First-principles data

| compound | case | method | remark | result |
|---|---|---|---|---|
| surface-bound N(CH₃)₂ on the (110) facet of tungsten | supercell area of 1.14 nm² | optB88-vdW//rev-vdW-DF2 | - | mean formation energy per adsorbate (0.9 per nm², against CH4(g), NH3(g) and H2(g)) 0.46 eV; mean formation energy per adsorbate (1.8 per nm², against CH4(g), NH3(g) and H2(g)) 0.45 eV; mean formation energy per adsorbate (2.6 per nm², against CH4(g), NH3(g) and H2(g)) 0.47 eV; mean formation energy per adsorbate (3.5 per nm², against CH4(g), NH3(g) and H2(g)) 0.46 eV; mean formation energy per adsorbate (5.3 per nm², against CH4(g), NH3(g) and H2(g)) 0.79 eV |
| layer of Ti adatoms on the (100) surface of TiN with mixed N-Ti termination | supercell area of 1.07 nm² | RPBE//rev-vdW-DF2 | not checked against measurements; the program warned about an electronic state | mean formation energy per adsorbate (14.9 per nm², against Ti(s)) 0.31 eV |
| Mo₅Si₃(110)-Si surface carrying an atomic C adlayer | supercell area of 1.01 nm² | rev-vdW-DF2 | not checked against measurements; lies above a mixture of thinner and denser layers in rev-vdW-DF2 | mean formation energy per adsorbate (4.0 per nm², against CH4(g) and H2(g)) 2.32 eV |
| atomic F adlayer on Hf/N-terminated HfN(100) | supercell area of 1.03 nm² | RPBE//rev-vdW-DF2 | not checked against measurements; the program warned about an electronic state | mean formation energy per adsorbate (1.0 per nm², against F2(g)) -5.00 eV; mean formation energy per adsorbate (3.9 per nm², against F2(g)) -4.93 eV; mean formation energy per adsorbate (5.8 per nm², against F2(g)) -4.82 eV; mean formation energy per adsorbate (7.8 per nm², against F2(g)) -4.73 eV; mean formation energy per adsorbate (9.7 per nm², against F2(g)) -4.66 eV; mean formation energy per adsorbate (11.7 per nm², against F2(g)) -4.42 eV |
| Br/Mo(110) adlayer system with atomic Br | supercell area of 1.12 nm² | rev-vdW-DF2 | at best metastable in rev-vdW-DF2; a forced packing, past saturation | mean formation energy per adsorbate (12.5 per nm², against Br2(g)) -1.50 eV |
| layer of CH₃C adsorbed on the (001) face of beta-Mo₂N terminated by both molybdenum and nitrogen | supercell area of 1.08 nm² | r2SCAN+rVV10//rev-vdW-DF2 | not checked against measurements | mean formation energy per adsorbate (7.4 per nm², against CH4(g) and H2(g)) 1.90 eV; mean formation energy per adsorbate (8.3 per nm², against CH4(g) and H2(g)) 2.05 eV; mean formation energy per adsorbate (9.3 per nm², against CH4(g) and H2(g)) 2.15 eV |
| adsorbed layer of CH₃CH(CH₃)O on Al-terminated Al₃Ti(110) | supercell area of 1.4 nm² | optB88-vdW//rev-vdW-DF2 | not checked against measurements; the surface itself rearranges; at best metastable in rev-vdW-DF2; may be far too high, as forms that rebuild the surface were set aside | mean formation energy per adsorbate (7.1 per nm², against CH4(g), H2O(g) and H2(g)) 1.51 eV |
| an adlayer of OH on Al/Rh-terminated RhAl(110) | 1.01 nm² cell | RPBE//rev-vdW-DF2 | not checked against measurements; lies above a mixture of thinner and denser layers in rev-vdW-DF2 | mean formation energy per adsorbate (5.9 per nm², against H2O(g) and H2(g)) -0.25 eV; mean formation energy per adsorbate (7.9 per nm², against H2O(g) and H2(g)) -0.25 eV |
| atomic Mo overlayer on the Si-terminated (112) plane of MoSi₂ with tetragonal crystal structure | supercell area of 1.24 nm² | rev-vdW-DF2 | not checked against measurements; at best metastable in rev-vdW-DF2; lies above a mixture of thinner and denser layers in rev-vdW-DF2; may be far too high, as forms that rebuild the surface were set aside | mean formation energy per adsorbate (11.3 per nm², against Mo(s)) 0.66 eV |
| an adlayer of atomic C on Si-terminated C49-TiSi2(021) (axes a < c < b) | 1.36 nm² cell | optB88-vdW//rev-vdW-DF2 | not checked against measurements; the surface itself rearranges; lies above a mixture of thinner and denser layers in rev-vdW-DF2 | mean formation energy per adsorbate (8.1 per nm², against CH4(g) and H2(g)) 1.80 eV |
| Ir-adsorbed IrSi(011) (Si termination, axis order b < a < c) | supercell area of 1.57 nm² | optB88-vdW//rev-vdW-DF2 | not checked against measurements; at best metastable in rev-vdW-DF2; lies above a mixture of thinner and denser layers in rev-vdW-DF2; may be far too high, as forms that rebuild the surface were set aside | mean formation energy per adsorbate (15.3 per nm², against Ir(s)) 0.54 eV |
| adlayer of RuCp on Ru/Si-terminated CsCl-type RuSi(110) | supercell area of 0.97 nm² | rev-vdW-DF2 | not checked against measurements | mean formation energy per adsorbate (1.0 per nm², against Ru(s), CH4(g) and H2(g)) 5.36 eV; mean formation energy per adsorbate (3.1 per nm², against Ru(s), CH4(g) and H2(g)) 5.37 eV; mean formation energy per adsorbate (4.1 per nm², against Ru(s), CH4(g) and H2(g)) 5.64 eV |